We ran HSE06 + spin-orbit coupling on tetragonal BaOSb2Sr3 (I4mm) and found that its undoped carriers of each sign (600 K) is 3.6e+14 per cm³ and its undoped carriers of each sign (900 K) is 2.9e+16 per cm³.
When cubic CaPb3 intermetallic (Pm-3m) is calculated with HSE06 + spin-orbit coupling, the undoped carriers of each sign (300 K) is 1.1e+21 per cm³, the undoped carriers of each sign (600 K) is 1.2e+21 per cm³ and the undoped carriers of each sign (900 K) is 1.3e+21 per cm³.
When triclinic In2S3TeZn (P1) is calculated with r2SCAN + spin-orbit coupling, the undoped carriers of each sign (900 K) is 2.8e+15 per cm³.
We ran r2SCAN + spin-orbit coupling on TbSF (P4/nmm) and found that its undoped carriers of each sign (900 K) is 2.7e+15 per cm³.
When chalcopyrite CdGeP2 is calculated with r2SCAN + spin-orbit coupling, the undoped carriers of each sign (900 K) is 1.1e+16 per cm³.
When half-Heusler CuMgSb is calculated with r2SCAN + spin-orbit coupling (remark: The undoped crystal's own electrons and holes change the coefficient by 10 μV/K or more up to 10²¹ per cm³ at 300 K, up to 10²¹ at 600 K and up to 10²¹ at 900 K, and the second set's often at heavier doping and lower temperature too. Those values hang on the overlap, and on giving electrons and holes the same relaxation time. r2SCAN can close a real gap. HSE06 gives these bands no gap), the undoped carriers of each sign (300 K) is 5e+20 per cm³, the undoped carriers of each sign (600 K) is 5.2e+20 per cm³ and the undoped carriers of each sign (900 K) is 5.6e+20 per cm³.
When monoclinic O2ScTeY (P2_1/m) is calculated with r2SCAN + spin-orbit coupling, the undoped carriers of each sign (900 K) is 9.4e+15 per cm³.
When hexagonal BaZnSn intermetallic (P6_3/mmc) is calculated with r2SCAN + spin-orbit coupling (remark: The undoped crystal's own electrons and holes change the coefficient by 10 μV/K or more up to 10²⁰ per cm³ at 300 K, up to 10²⁰ at 600 K and up to 10²¹ at 900 K, and the second set's often at heavier doping and lower temperature too. Those values, of which some even have their sign reversed, hang on the overlap, and on giving electrons and holes the same relaxation time. r2SCAN can close a real gap), the undoped carriers of each sign (300 K) is 3.2e+20 per cm³, the undoped carriers of each sign (600 K) is 3.6e+20 per cm³ and the undoped carriers of each sign (900 K) is 4.3e+20 per cm³.
We ran r2SCAN + spin-orbit coupling on monoclinic indium aluminum antimonide (InAl2Sb3) (Cc) (remark: The undoped crystal's own electrons and holes change the coefficient by 10 μV/K or more up to 10¹⁸ per cm³ at 900 K, and the second set's often at heavier doping and lower temperature too. Those values hang on the gap, and on giving electrons and holes the same relaxation time. r2SCAN usually makes a gap too narrow. HSE06 gives these bands a gap of 1.39 eV) and found that its undoped carriers of each sign (600 K) is 7.8e+14 per cm³ and its undoped carriers of each sign (900 K) is 6.9e+16 per cm³.
When Ge4TeSe3 (R3m) is calculated with HSE06 + spin-orbit coupling, the undoped carriers of each sign (300 K) is 1.3e+17 per cm³, the undoped carriers of each sign (600 K) is 3e+18 per cm³ and the undoped carriers of each sign (900 K) is 1.2e+19 per cm³.
When MgIn2SnAs4 (I-42m) is calculated with HSE06 + spin-orbit coupling, the undoped carriers of each sign (600 K) is 2.1e+15 per cm³ and the undoped carriers of each sign (900 K) is 6.9e+16 per cm³.
We ran HSE06 + spin-orbit coupling on orthorhombic AsCuS4Sn (Imma) and found that its undoped carriers of each sign (600 K) is 1.2e+17 per cm³ and its undoped carriers of each sign (900 K) is 2.1e+18 per cm³.